Computed values

Crystal; Space group; Theory; Remark; Result
YThCo₂; I4₁md; r2SCAN; -; "largest local moment 1.51 μ_B; magnetisation μ_0M 0.00 T; spin polarization ratio at the Fermi energy (absolute value) 0.00 %; energy of the lowest non-ferromagnetic order relative to the ferromagnetic state -29 meV per magnetic atom"
Cd2SnSiAs4; I-4; r2SCAN+rVV10; -; total magnetic moment per atom 0.00 μB per atom
Ca₂YP; P3m1; r2SCAN; -; "mass per unit volume 2.45 g/cm^3; energy relative to competing phases 63 meV/atom; E_coh per atom 3.79 eV atom⁻¹; electronic DOS g(E_F) 0.42 per eV per atom"
SrHf₂CoP₄; P3m1; r2SCAN; the magnetic order is undecided; "largest local moment 0.67 μ_B; magnetisation μ_0M 0.03 T; spin polarization ratio at the Fermi energy (absolute value) 7 %; energy of the lowest non-ferromagnetic order relative to the ferromagnetic state 0.0 meV per magnetic atom"